First-principles data

With TASK on r²SCAN+rVV10 geometries, we obtain for an MFM capacitor at V = 0 (film: Pca21 Hf$_{0.5}$Zr$_{0.5}$O$_{2}$ (001), both electrodes: TaN (111) with Ta termination) (8 cation planes thick, ordered alloy, rock-salt TaN strained to fit the film, abrupt single-domain model, polarization counted from cubic fluorite, with 1/2 O removed and 1/2 N added for each outermost cation at its top interface, polarized toward the top interface) (remark: the same calculation in HSE06 missed its lab check; an electrode reconstructed; a band edge is near the Fermi level in r2SCAN+rVV10, so carriers may spill into the film; electrons in the film probably pin an interface's barrier) an n-type Schottky barrier with polarisation pointing away from the interface of 1.20 eV, an E$_{C}$ − E$_{F}$ at the interface that the polarisation points towards of 0.16 eV, a hole Schottky barrier height with polarization pointing away from the interface of 4.12 eV and a p-type Schottky barrier with polarisation pointing towards the interface of 5.17 eV.